Calculations on Sr at the Sc position in bixbyite scandium oxide (site 8a, first coordination shell 6 × O, average site–O distance 2.12 Å) with HSE06 yield a distance from the Sr atom to its nearest neighbour, O (charge +1) of 2.36 Å, a displacement of the Sr atom from the lattice site (charge +1) of 0.01 Å, a distance from the Sr atom to its nearest neighbour, O (charge -1) of 2.38 Å and a displacement of the Sr atom from the lattice site (charge -1) of 0.01 Å.
Calculations on Sr at the Zn position in Zn<sub>2</sub>SnO<sub>4</sub> (zinc orthostannate) [P4<sub>1</sub>22, No. 91] (4c site, 4-fold coordinated by oxygen, average site–O distance 1.99 Å) with r2SCAN yield a distance from the Sr atom to its nearest neighbour, O (charge +1) of 2.25 Å, a displacement of the Sr atom from the lattice site (charge +1) of 0.07 Å, a distance from the Sr atom to its nearest neighbour, O (charge 0) of 2.26 Å and a displacement of the Sr atom from the lattice site (charge 0) of 0.03 Å.
Calculations on Sr at the Hf position in ordered Hf<sub>0.5</sub>Zr<sub>0.5</sub>O<sub>2</sub> [Cmmm, No. 65] with DD-RSH-CAM yield a distance from the Sr atom to its nearest neighbour, O (charge +1) of 2.23 Å, a displacement of the Sr atom from the lattice site (charge +1) of 0.44 Å, a distance from the Sr atom to its nearest neighbour, O (charge -1) of 2.30 Å, a displacement of the Sr atom from the lattice site (charge -1) of 0.12 Å, a distance from the Sr atom to its nearest neighbour, O (charge -2) of 2.31 Å and a displacement of the Sr atom from the lattice site (charge -2) of 0.00 Å.